First-principles data

| Compound | Space group | Case | Theory | Remark | Result |
|---|---|---|---|---|---|
| Cd8Se5Te3 | P3m1 | -1% biaxial strain in the (0001) plane | DFT-PBEsol | - | lattice constant a 4.370 Å; lattice constant c 29.10 Å; density 5.786 g/cm³; mean distance to the nearest neighbour 2.670 Å; shortest distance from Te to its first shell of neighbours 2.758 Å; longest distance from Te to its first shell of neighbours 2.811 Å |
| YFeGeO5 | P1 | - | PBE+U | - | lattice constant a 7.036 Å; lattice constant b 7.107 Å; lattice constant c 7.126 Å |
| Mg2Zn5O7 | No. 8 | ε_biax = -2.4% in the (001) plane | DFT-PBEsol | - | lattice constant a 13.63 Å; lattice constant b 3.161 Å; lattice constant c 8.000 Å; density 5.008 g/cm³; mean distance to the nearest neighbour 1.954 Å; shortest distance from O to its first shell of neighbours 1.943 Å |
| SnSi3 | No. 156 | - | DFT-PBE | - | lattice constant a 4.052 Å; lattice constant c 6.731 Å; density 3.522 g/cm³; mean distance to the nearest neighbour 2.436 Å |
| WTi3O8 | No. 12 | ε_biax = +0.75% in the (010) plane | DFT-PBE | - | lattice constant a 9.511 Å; lattice constant b 5.892 Å; lattice constant c 4.743 Å; density 5.691 g/cm³; mean distance to the nearest neighbour 1.976 Å; shortest distance from Ti to its first shell of neighbours 1.965 Å |
| one-dimensional long-period superstructure PdCu3 | No. 123 | at 1.5 gigapascals | DFT-PBEsol | - | lattice constant a 3.659 Å; lattice constant c 25.37 Å; density 10.17 g/cm³; mean distance to the nearest neighbour 2.573 Å; shortest distance from Cu to its first shell of neighbours 2.570 Å; longest distance from Cu to its first shell of neighbours 2.587 Å |
| CoNi3Ge2Si2 | No. 6 | ε_biax = +2.4% in the (001) plane | DFT-PBEsol | - | lattice constant a 5.414 Å; lattice constant b 3.338 Å; lattice constant c 5.595 Å; density 7.167 g/cm³; mean distance to the nearest neighbour 2.304 Å; shortest distance from Ge to its first shell of neighbours 2.328 Å |
| W4MoN5 | No. 187 | +1% uniaxial strain parallel to [0001] | DFT-r2SCAN | - | lattice constant a 2.850 Å; lattice constant c 14.61 Å; density 14.56 g/cm³; mean distance to the nearest neighbour 2.185 Å; shortest distance from W to its first shell of neighbours 2.152 Å; longest distance from W to its first shell of neighbours 2.209 Å |
| Cd2PbZnO4 | No. 38 | at 6 gigapascals | PBE+D3(BJ) | - | lattice constant a 4.669 Å; lattice constant b 6.967 Å; lattice constant c 6.548 Å; density 8.752 g/cm³; mean distance to the nearest neighbour 2.216 Å; mean distance from the Pb site to its 4 nearest neighbours 2.372 Å |
| Cr3Fe3GaBi | No. 6 | -3% uniaxial strain parallel to [100] | DFT-PBEsol | doubtful | lattice constant a 5.146 Å; lattice constant b 4.154 Å; lattice constant c 5.352 Å; density 9.548 g/cm³; mean distance to the nearest neighbour 2.421 Å; shortest distance from Fe to its first shell of neighbours 2.280 Å |
| Mo4S7Se | No. 8 | ε_biax = +1.6% in the (100) plane | r2SCAN+D3(BJ) | - | lattice constant a 25.33 Å; lattice constant b 3.236 Å; lattice constant c 5.603 Å; density 5.096 g/cm³; mean distance to the nearest neighbour 2.421 Å; shortest distance from Se to its first shell of neighbours 2.527 Å |
| Lu2Cu9Cr3As7 | Pm | - | DFT-PBE | - | lattice constant a 9.855 Å; lattice constant b 3.847 Å; lattice constant c 9.880 Å; β of the conventional cell 119.8 ° |